First-principles data

* dicesium trisulfide (space group Cmc21, no. 36), +5.4% shear, axes [010] and [001]: PBE hole mass (harmonic mean over directions) 3.935 m_e, energy relative to the unstrained cell 1.996 meV/atom, shear stress 0.321 GPa
* Sc3Ga2AlN6 (space group Cm, no. 8), 16 GPa: PBE hole mass (harmonic mean over directions) 0.567 m_e
* ordered In1.5Al0.5O3 (space group R3, no. 146): PBE hole mass (harmonic mean over directions) 2.492 m_e
* alpha-Ga4GeO8: r2SCAN hole mass (harmonic mean over directions) 3.186 m_e
* InGa2AlO6 (space group Cm, no. 8): PBEsol+D3(BJ) (remark: doubtful) hole mass (harmonic mean over directions) 4.090 m_e
* K3MoBr6 (space group Fm-3m, no. 225): LAK hole mass (harmonic mean over directions) 2.355 m_e, largest spin moment on one atom 2.536 μB
* ordered MoSe1.25Te0.75 (space group Cm, no. 8): PBE+D3(BJ) hole mass (harmonic mean over directions) 1.221 m_e
* InAuS3 (space group Cc, no. 9), +1.5% biaxial strain in (001), no Poisson relaxation: PBEsol (remark: doubtful) hole mass (harmonic mean over directions) 1.486 m_e
* silicon(IV) oxide (space group P213, no. 198), uniaxial strain ∥ [110]: +2.4%, transverse dimensions constant: PBEsol hole mass (harmonic mean over directions) 1.633 m_e, energy relative to the unstrained cell -0.929 meV/atom, uniaxial stress, positive in tension 1.244 GPa
* In2GaAlO6 (space group P-6m2), +1.6% uniaxial strain along [0001]: optB88-vdW hole mass (harmonic mean over directions) 1.931 m_e
* SnWO5 (space group Pm), +1.2% uniaxial strain along [001]: PBEsol (remark: doubtful: the gap is so narrow that the bands may be inverted) hole mass (harmonic mean over directions) 2.132 m_e
* Pb2LaNbO6 (space group Pmm2, no. 25), uniaxial strain ∥ [001]: -3%, transverse dimensions constant: PBEsol (remark: doubtful) hole mass (harmonic mean over directions) 0.865 m_e
* HfSnS4 (space group P3m1, no. 156), +1.5% shear, axes [1-100] and [11-20]: GLLB-SC (remark: doubtful) hole mass (harmonic mean over directions) 0.478 m_e
* BaPbTi2O6 (space group Pmm2, no. 25), +3% biaxial strain in (100), no Poisson relaxation: PBE (remark: doubtful) hole mass (harmonic mean over directions) 1.492 m_e
* Li2TaNbO6 (space group R-3, no. 148), [11-20] axis strained uniaxially by +1%: revPBE (remark: doubtful) hole mass (harmonic mean over directions) 1.778 m_e
* In2AlAs3 (space group Pm, no. 6): MS2 hole mass (harmonic mean over directions) 0.121 m_e
* ordered Hg0.5Zn0.5S (space group P63mc, no. 186): GLLB-SC hole mass (harmonic mean over directions) 0.313 m_e
* titanium orthosilicate (space group Cmmm, no. 65), ε_biax = +1% in the (010) plane: PBE hole mass (harmonic mean over directions) 1.877 m_e, energy relative to the unstrained cell 4.146 meV/atom, mean in-plane stress, positive in tension 6.921 GPa
* BaAl2TiO6 (space group P4/mmm, no. 123): PBE hole mass (harmonic mean over directions) 1.744 m_e
* ZnGeCl6, sheet: PBEsol (remark: doubtful) hole mass (harmonic mean over directions) 1.949 m_e
* K2SnBrClI4 (space group I4mm): r2SCAN (remark: doubtful) hole mass (harmonic mean over directions) 0.860 m_e
* Sn3S4Se2 (space group P3m1, no. 156): SCAN hole mass (harmonic mean over directions) 0.686 m_e
* GeSi2N4 (space group P21/m, no. 11), [001] axis strained uniaxially by +0.5%: GFN1-xTB (tight binding) hole mass (harmonic mean over directions) 2.104 m_e, energy relative to the unstrained cell 0.194 meV/atom, uniaxial stress, positive in tension 1.052 GPa
* NaAgO (space group I4/mmm, no. 139): PBE+D3(BJ) hole mass (harmonic mean over directions) 2.710 m_e
* ordered SnS0.75Se1.25 (space group Cm, no. 8), +2% biaxial strain in (100), no Poisson relaxation: PBEsol+D3(BJ) (remark: doubtful) hole mass (harmonic mean over directions) 0.793 m_e
* TiWO5 (space group I4mm): RPBE (remark: doubtful) hole mass (harmonic mean over directions) 1.458 m_e
* ordered GaTe0.5Se0.5 (space group P63mc, no. 186): LDA hole mass (harmonic mean over directions) 0.129 m_e, shear modulus (Hill average) 18.15 GPa, Young's modulus (Hill average) 45.40 GPa, elastic constant C11 86.09 GPa, elastic constant C12 22.15 GPa
* 10H-zinc monosulfide (space group P63mc, no. 186), ε_biax = +1.5% in the (0001) plane: PBEsol hole mass (harmonic mean over directions) 0.363 m_e [experiment: unstrained ZnS (wurtzite, P63mc): hole mass = 0.6 m_e]
* BiAlO3 (space group P63/mmc): PBE hole mass (harmonic mean over directions) 1.266 m_e
* Cd4Zn2SeS5 (space group P3m1, no. 156): GLLB-SC hole mass (harmonic mean over directions) 0.461 m_e
* Sr2LaRuO6 (space group R-3), -1.5% biaxial strain in the (11-20) plane: vdW-DF (remark: doubtful) hole mass (harmonic mean over directions) 3.642 m_e
* Li9P2N (space group R-3m, no. 166), ε_biax = -3% in the (10-10) plane: PBEsol hole mass (harmonic mean over directions) 0.975 m_e, energy relative to the unstrained cell 9.189 meV/atom, mean in-plane stress, positive in tension -3.224 GPa